First-principles data

Calculations on a Ra-for-Cs substitution in tetragonal CsZn4As3 (cesium zinc arsenide) (P4/mmm) (1 in 4) with GGA-PBEsol yield a substitution energy of -0.59 eV.

With HSE06, we obtain for a P-for-S substitution in trigonal La3Bi2S (lanthanum bismuth sulfide) (P-3m1) (1 in 4) a substitution energy of 0.82 eV.

With r²SCAN, we obtain for Al5PNAsSb2 (Cm) a mean distance from P to its 4 nearest neighbours of 2.410 Å and a mean distance from N to its 4 nearest neighbours of 2.051 Å.

With LDA, we obtain for the (0 0 1) facet of orthorhombic IrPTe (Pbca) (6.1 Å film) an electron affinity of 4.36 eV.

Calculations on the (110) surface of ScSbSe (P4/nmm) (8.0 Å film) with LDA yield a work function of 4.06 eV.

Calculations on FeNi6 (I4/mmm) with EAM (force field) yield a volume of 10.7 Å³/atom.

Calculations on rhombohedral intermetallic Ba2RhNi2 (R-3m) with r²SCAN yield a density of states within about 0.2 eV of the Fermi level of 0.703 states/eV per atom, an elastic constant C11 of 108.8 GPa, an elastic constant C12 of 42.05 GPa, an elastic constant C13 of 1.76 GPa, an elastic constant C33 of 34.20 GPa and an elastic constant C44 of -0.40 GPa.

With HISS, we obtain for the (0 0 1) facet of orthorhombic Fe3N2 (iron nitride) (Pnma) (5.5 Å film) (remark: doubtful: the cells may be in different spin or electronic states, so their differences needn't come from the stated change) a largest spin moment on one atom of 3.422 μB.